DFT results

Calculations on monoclinic Ba2Sr4N3H3 in C2/m (+1% biaxial strain in the (010) plane) with HSE03 yield an electron effective mass of 0.59 m_e.

Calculations on tetragonal Zr9Pd11 in I4/m with rSCAN yield a mean density of states in a window of roughly ±0.4 eV centred on EF of 0.795 states/eV per atom.

With HSE06, we obtain for Ni3AuS in Pm-3m a calculated E_gap of 0.00 eV.

With rVV10, we obtain for triclinic C6H14P4O4Te2 in P-1 a volume of 13.7 Å^3/atom.

Calculations on tetragonal BaAgPTe4 in I-4 with PBEsol (remark: doubtful: it relaxed to a cell whose proportions differ from the given one's by over 8%; without LO-TO splitting) yield a highest Γ-point phonon frequency of 336 cm-1.

Calculations on YCo3Ni2 in P6/mmm (spins up-up-down) with r2SCAN yield a calculated E_gap of 0.00 eV.

With HSE06+D3(BJ), we obtain for monoclinic C10H16N2O3Se4 in C2/c (remark: without LO-TO splitting) a highest Γ-point phonon frequency of 3382 cm-1.

Calculations on tetragonal Sr3TiGeO7 in I4mm with r²SCAN+rVV10 yield a hole effective mass (harmonic mean over directions) of 1.569 m_e.

Calculations on trigonal Sc2C in P-3m1 (-2.25% biaxial strain in the (0001) plane, other dimensions held) with r²SCAN+rVV10 yield a mean density of states in a window of roughly ±0.2 eV centred on EF of 0.693 states/eV per atom, an average vF of 2.272 10⁵ m/s, a total energy per atom referenced to zero strain of 15.45 meV atom⁻¹ and a mean biaxial stress (tension positive) of -6.414 GPa.

Calculations on rhombohedral Na3InCl6 in R3 with r²SCAN0 yield a calculated smallest valence-to-conduction band gap at the same k-point of 6.285 eV.

With PBEsol, we obtain for tetragonal Sc4AsO4 in I4/m a mean density of states in a window of roughly ±0.2 eV centred on EF of 0.244 states/eV per atom.

Calculations on monoclinic NbTa4PtAl2 in Pm (on the lattice of NbMo4PtAl2) with mBEEF yield a mean density of states in a window of roughly ±0.2 eV centred on EF of 0.471 states/eV per atom.

With r2SCAN, we obtain for rhombohedral BiRuF6 in R-3 a lattice parameter a of 5.220 Å, a lattice parameter c of 15.12 Å, a theoretical density of 5.921 g/cm³ and an average distance from each atom to its closest neighbor of 2.034 Å.

With r2SCAN, we obtain for tetragonal rutile VO2 (-0.75% uniaxial strain along [110]) a mean density of states in a window of roughly ±0.2 eV centred on EF of 0.457 states/eV per atom, an electron spin polarization in an energy window around EF of 100 %, a maximum atom-resolved spin moment of 0.964 μ_B, a total energy per atom referenced to zero strain of 0.820 meV atom⁻¹ and a uniaxial stress (tension positive) of -3.680 GPa.

With PBEsol+SOC, we obtain for K2NaFeBr6 in Fm-3m (remark: not the ground state) a net magnetization of 0.50 Bohr magnetons per atom.

Calculations on ZrPd6Ga in Amm2 (+1% biaxial strain in the (001) plane) with HSE06 yield a mean density of states in a window of roughly ±0.4 eV centred on EF of 0.218 states/eV per atom.

With MS-PBEl, we obtain for orthorhombic SrCaLa4O8 in Amm2 an electron effective mass of 0.93 m_e.

With LDA, we obtain for Ge2Bi2S2Te3 in R3m a hole effective mass (harmonic mean over directions) of 0.421 m_e.

Calculations on monoclinic Zr2TaTe6 in C2/m with rev-vdW-DF2 yield a mean density of states in a window of roughly ±0.2 eV centred on EF of 0.480 states/eV per atom.

Calculations on K2CdPb in Cmcm with optB88-vdW yield an enthalpy of formation of -0.28 eV per atom.

Calculations on rhombohedral Y5O in R-3m with PBEsol yield a stiffness matrix element C33 of 115.7 GPa, a stiffness matrix element C44 of 20.44 GPa, a polycrystalline Poisson's ratio ν (Hill average) of 0.269, a longitudinal wave velocity of the polycrystalline aggregate of 4.375 km/s, a S-wave velocity of the polycrystalline material of 2.458 km/s and a Debye temperature (elastic) of 277.2 K.

With r2SCAN, we obtain for cinnabar CdTe in P3_121 (+2.4% shear strain between [11-20] and [0001]) an onset energy of strong light absorption (abs. coeff. 10/μm) of 2.383 eV, a 589 nm reflectivity of 33.68 %, an index of refraction n for 589 nm light of 3.748, an extinction coefficient at 589 nm of 0.254, an index of refraction n for 193 nm light of 1.196 and an extinction coefficient at 193 nm of 2.048. In experiments on unstrained CdTe (F-43m), the refractive index is 2.74 (at 1550 nm).

With HSE06, we obtain for Nb7Cr in I4/mmm a volume of 17.0 Å^3/atom.

Calculations on hexagonal MnCo3 in P6_3/mmc (on the lattice of WCo3) with PBEsol+DMFT yield a calculated E_gap of 0.00 eV.